DFT results

formula, case, functional, remark, result
amorphous In-Ga-Zn-O (In:Ga:Zn = 1:3:6), "O atom (bonded to 1 Ga and 3 Zn; 3.96 Å from the defect) at an O vacancy (charge +2; the missing O was bonded to 1 In, 1 Ga and 2 Zn; nearest metals Ga at 2.2 Å, Zn at 2.2 Å, Zn at 2.3 Å, In at 2.5 Å and Zn at 2.9 Å)", DFT (r2SCAN), "not checked against measurements; a learned potential made the glass; without the cell's charged background, about 0.2 eV higher per unit of positive charge; with the core hole its sign may differ", initial-state O 1s binding-energy shift (relative to its element's mean in the defect-free film) 0.19 eV; initial-state O 1s binding-energy shift (relative to the same atom without the defect) 0.31 eV
Be on W's site in amorphous Ta40W35Si25, mean over sites, RPBE on r2SCAN geometries, not checked against measurements; a learned potential made the glass; only 2 sites gave a value, substitution energy (against bulk Be and bulk W) 0.15 eV